First-principles data

transition-state theory on PBEsol run on single Zr adatom at a type-A step edge (square microfacet) of Pd(111) (remark: the same calculation in r2SCAN+rVV10 missed its lab check on barriers; the adatom is metastable, as it's lower once it enters or rearranges the surface; the prefactor is assumed, and may be tenfold off) finished: single-path rate of adatom descent at the step via atomic exchange at 25 °C = 1.6e+08 s⁻¹, single-path rate of adatom descent at the step via atomic exchange at 100 °C = 1.2e+09 s⁻¹, single-path rate of adatom descent at the step via atomic exchange at 250 °C = 1.1e+10 s⁻¹, single-path rate of adatom descent at the step via atomic exchange at 400 °C = 3.9e+10 s⁻¹
transition-state theory on PBEsol with r²SCAN+rVV10's prefactor run on lone Zn adatom at an A-type step edge on the Zn(0001) surface (remark: the same calculation in r2SCAN+rVV10 missed its lab check on barriers; the prefactor is assumed, and may be tenfold off; only a scale, as the barrier is under 3 kT) finished: single-path rate of adatom descent at the step via atomic exchange at 100 °C = 5.6e+10 s⁻¹, single-path rate of adatom descent at the step via atomic exchange at 250 °C = 1.2e+11 s⁻¹, single-path rate of adatom descent at the step via atomic exchange at 400 °C = 1.8e+11 s⁻¹
transition-state theory on PBEsol with r²SCAN+rVV10's prefactor run on single Pt adatom at a type-A step edge (square microfacet) of Cu(111) (remark: the same calculation in r2SCAN+rVV10 missed its lab check on barriers; the adatom is metastable, as it's lower once it enters or rearranges the surface; the prefactor is assumed, and may be tenfold off) finished: single-path rate of adatom descent at the step via atomic exchange at 25 °C = 1.1e+10 s⁻¹, single-path rate of adatom descent at the step via atomic exchange at 100 °C = 2.9e+10 s⁻¹
transition-state theory on PBEsol run on isolated Ru adatom at the A step of stepped Ru(0001), the step having a square microfacet and Cu in every third edge site (remark: the same calculation in r2SCAN+rVV10 missed its lab check on barriers; a lower route may have been missed; the added element's arrangement is assumed; the prefactor is assumed, and may be tenfold off) finished: single-path rate of adatom descent at the step via atomic exchange at 25 °C = 3400 s⁻¹, single-path rate of adatom descent at the step via atomic exchange at 100 °C = 220000 s⁻¹, single-path rate of adatom descent at the step via atomic exchange at 250 °C = 2.5e+07 s⁻¹, single-path rate of adatom descent at the step via atomic exchange at 400 °C = 3.5e+08 s⁻¹
transition-state theory on RPBE with PBEsol's prefactor run on a single Ta adatom at an A step (with a square microfacet) of Rh(111) (remark: the same calculation in r2SCAN+rVV10 missed its lab check on barriers; the adatom is metastable, as it's lower once it enters or rearranges the surface; the prefactor is assumed, and may be tenfold off) finished: single-path rate of adatom descent at the step via atomic exchange at 25 °C = 2.7e+08 s⁻¹, single-path rate of adatom descent at the step via atomic exchange at 100 °C = 1.7e+09 s⁻¹, single-path rate of adatom descent at the step via atomic exchange at 250 °C = 1.3e+10 s⁻¹, single-path rate of adatom descent at the step via atomic exchange at 400 °C = 4.2e+10 s⁻¹
transition-state theory on r²SCAN+rVV10 with PBEsol's prefactor run on individual Nb adatom at the Pt(111) B-step with triangular microfacets (remark: this method missed its lab check on barriers; the adatom is metastable, as it's lower once it enters or rearranges the surface; the slab's magnetism may be an artefact; the prefactor is assumed, and may be tenfold off) finished: single-path rate of adatom descent at the step via atomic exchange at 25 °C = 1.5e+11 s⁻¹
transition-state theory on RPBE with r²SCAN+rVV10's prefactor run on single Ag adatom at a type-A step edge (square microfacet) of Au(111) (remark: the same calculation in r2SCAN+rVV10 missed its lab check on barriers; the prefactor is assumed, and may be tenfold off) finished: single-path rate of adatom descent at the step via atomic exchange at 25 °C = 5.2e+07 s⁻¹, single-path rate of adatom descent at the step via atomic exchange at 100 °C = 4e+08 s⁻¹, single-path rate of adatom descent at the step via atomic exchange at 250 °C = 4e+09 s⁻¹, single-path rate of adatom descent at the step via atomic exchange at 400 °C = 1.4e+10 s⁻¹
transition-state theory on RPBE with PBEsol's prefactor run on single V adatom at a step running parallel to the close-packed rows of V(110) (remark: the same calculation in r2SCAN+rVV10 missed its lab check on barriers; functionals disagree on its spin; the prefactor is assumed, and may be tenfold off) finished: single-path rate of adatom descent at the step via atomic exchange at 25 °C = 1.3e+07 s⁻¹, single-path rate of adatom descent at the step via atomic exchange at 100 °C = 1.5e+08 s⁻¹, single-path rate of adatom descent at the step via atomic exchange at 250 °C = 2.4e+09 s⁻¹, single-path rate of adatom descent at the step via atomic exchange at 400 °C = 1.1e+10 s⁻¹
transition-state theory on r²SCAN+rVV10 run on a single Cr adatom at a B step (with a triangular microfacet) of Ag(111) (remark: this method missed its lab check on barriers; the prefactor is assumed, and may be tenfold off) finished: single-path rate of adatom descent at the step via atomic exchange at 25 °C = 3.5e+09 s⁻¹, single-path rate of adatom descent at the step via atomic exchange at 100 °C = 1.2e+10 s⁻¹, single-path rate of adatom descent at the step via atomic exchange at 250 °C = 4.8e+10 s⁻¹